Calculated properties

PbCdSSe (space group P63mc) by r2SCAN meta-GGA → electron effective mass 0.50 m_e
AgCdCl3 (space group C2/m) by PBEsol+D3(BJ) → cell volume per atom 22.7 A^3/atom
ScZnGaGe (scandium zinc gallium germanide) (space group Pmmm) by MACE-MPA-0 (machine-learned potential) → bulk modulus B 82 GPa
MgCdZn3Se5 (magnesium cadmium zinc selenide) (space group Imm2) by DFT (PBEsol) → cell volume per atom 24.2 A^3/atom
Ca2ICl3 (space group Cm) by rVV10 → cell volume per atom 31.4 A^3/atom
Cs3KSe2 (cesium potassium selenide) (space group P-4m2) by PET-OMAD-S (machine-learned potential) → shear modulus (VRH average) 5.25 GPa, modulus of elasticity (Hill average) 14.11 GPa, second-order elastic constant C11 20.93 GPa, second-order elastic constant C12 13.85 GPa, second-order elastic constant C13 10.37 GPa, second-order elastic constant C33 23.94 GPa
CSi4 (space group R-3m) by r2SCAN meta-GGA → crystal density 2.584 g cm⁻³, mean nearest-neighbor separation 2.085 Å, lattice parameter along the a axis 3.527 Å, c 44.49 Å, ⟨d⟩ from the C site to its 4 NNs 2.061 Å
Nb3Zn2In (space group P4/mmm) by r2SCAN meta-GGA → calculated energy gap 0.00 eV
AuCoS2 (space group P63/mmc) by PET-MAD-S 1.6 (machine-learned potential) → frequency of the lowest Γ-point optical mode (negative values denote imaginary frequencies) 46.13 cm-1
NbGaBr6 (space group R-3) by optB88-vdW → enthalpy of formation -1.12 eV per atom
CuAuS4Cl2 (space group C2) by rVV10 → calculated energy gap 0.78 eV
TiSi3C4 (space group Pmm2), +1% biaxial strain parallel to (001) by MS1 → calculated energy gap 1.67 eV
intermetallic BaHfBi2 (space group R-3m) by rev-vdW-DF2 → cell volume per atom 35.0 A^3/atom
Cs4TlF5 (space group I4) by r2SCAN meta-GGA → calculated energy gap 5.15 eV
NaO2Cl (space group Cmcm) by DFT (PBEsol) → enthalpy of formation -0.68 eV per atom; vs expt.: NaO2Cl (C2/c): formation enthalpy = -306 kJ/mol (298 K)
GaAlB2N4 (space group Cm), -1.6% biaxial strain in the (100) plane by TM (remark: doubtful: the cell isn't fully relaxed) → strain-induced change in total energy 8.386 meV atom⁻¹, mean in-plane stress σ_∥ (positive = tensile) -10.33 GPa